DFT results

## Zn2SnSiN4 [Pmn21]
HSE06 results
lattice contribution to the thermal conductivity at 300 K, maximum over all directions (Boltzmann transport, HSE06): 43.20 W m⁻¹ K⁻¹

## tetragonal Sr₂OTe [P4/nmm, tetragonal], temperature: 300
HSE06 results
lattice contribution to the thermal conductivity at 300 K, maximum over all directions (Boltzmann transport, HSE06): 3.93 W m⁻¹ K⁻¹
isotropic average of κl at 300 K in the absence of isotopic disorder (HSE06 Boltzmann transport calculation): 3.57 W m⁻¹ K⁻¹
HSE06-BTE ratio of four-phonon to total scattering for heat-conducting modes at T = 300 K: 15.4 %
thermal-conductivity-weighted median phonon mean free path at 300 K from HSE06 BTE calculations: 12.8 nm
κL along a at 300 K (HSE06, BTE): 3.93 W m⁻¹ K⁻¹
HSE06 phonon thermal conductivity in the b direction at 300 K from Boltzmann transport theory: 3.93 W m⁻¹ K⁻¹

## orthorhombic Y₂TiO₅ [Pnma, orthorhombic], temperature: 300, grain: 1
HSE06 results
lattice contribution to the thermal conductivity at 300 K, maximum over all directions (Boltzmann transport, HSE06): 9.78 W m⁻¹ K⁻¹
isotropic average of κl at 300 K in the absence of isotopic disorder (HSE06 Boltzmann transport calculation): 7.29 W m⁻¹ K⁻¹
HSE06-BTE ratio of four-phonon to total scattering for heat-conducting modes at T = 300 K: 2.7 %
thermal-conductivity-weighted median phonon mean free path at 300 K from HSE06 BTE calculations: 53.9 nm
κL along a at 300 K (HSE06, BTE): 5.78 W m⁻¹ K⁻¹
HSE06 phonon thermal conductivity in the b direction at 300 K from Boltzmann transport theory: 9.78 W m⁻¹ K⁻¹

## rhombohedral Ba₂Zr₇O₁₆ [R-3, rhombohedral], temperature: 300
HSE06 results
lattice contribution to the thermal conductivity at 300 K, maximum over all directions (Boltzmann transport, HSE06): 5.69 W m⁻¹ K⁻¹
isotropic average of κl at 300 K in the absence of isotopic disorder (HSE06 Boltzmann transport calculation): 4.80 W m⁻¹ K⁻¹
HSE06-BTE ratio of four-phonon to total scattering for heat-conducting modes at T = 300 K: 3.9 %
thermal-conductivity-weighted median phonon mean free path at 300 K from HSE06 BTE calculations: 33.8 nm
κL along a at 300 K (HSE06, BTE): 4.34 W m⁻¹ K⁻¹
HSE06 phonon thermal conductivity in the b direction at 300 K from Boltzmann transport theory: 4.34 W m⁻¹ K⁻¹